Within DFT-r2SCAN, Ti₅Ta₂Nb₄ (space group C2/m, #12) is found to have a net magnetic moment of 0.00 μB/atom.
Within DFT-r2SCAN, Ta2Co3Au2 (space group R-3m) is found to have a net magnetic moment of 0.26 μB/atom.
ZrVTe₄ (space group P2/m, #10) was studied in r2SCAN+rVV10, where its net magnetic moment equals 0.25 μB/atom.
Within DFT-r2SCAN, LaYCr₂C₃ (space group Cm, #8) is found to have a net magnetic moment of 0.00 μB/atom.
Within DFT-r2SCAN, LiFe6Ge5 (space group R-3m) is found to have a net magnetic moment of 0.02 μB/atom.
YCo₂Zn₄ (space group I4/mmm, #139) was studied in DFT-r2SCAN, where its net magnetic moment equals 0.00 μB/atom.
Within r2SCAN+U, Na₃Sc₂MoO₆ (space group C2/m, #12) is found to have a net magnetic moment of 0.00 μB/atom.
Within DFT-r2SCAN, VNiPt₂ (space group I4/mmm, #139) is found to have a net magnetic moment of 0.00 μB/atom.
Within DFT-r2SCAN, Gd₂Zn₂SbAsO₂ (space group P4mm, #99) is found to have a net magnetic moment of 0.00 μB/atom.
Within DFT-r2SCAN, Li₃BaMnN₃ (space group R3̄, #148) is found to have a net magnetic moment of 0.00 μB/atom.
V₂FeRh (space group P4/mmm, #123) was studied in DFT-r2SCAN, where its net magnetic moment equals 0.21 μB/atom.
Within DFT-r2SCAN, TiVPt₂ (space group P4/mmm, #123) is found to have a net magnetic moment of 0.00 μB/atom.
Within r2SCAN+rVV10, Tl2PaI4Br2 (space group C2/m) is found to have a net magnetic moment of 0.11 μB/atom.
Within r2SCAN+U, Sr₂EuCu₂NbO₈ (space group I4/mcm, #140) is found to have a net magnetic moment of 0.00 μB/atom.
Within DFT-r2SCAN, HfVSn₄ (space group I4/mcm, #140) is found to have a net magnetic moment of 0.16 μB/atom.
Within DFT-r2SCAN, Sc₁₁Mg₉Pt₄ (space group Cmmm, #65) is found to have a net magnetic moment of 0.05 μB/atom.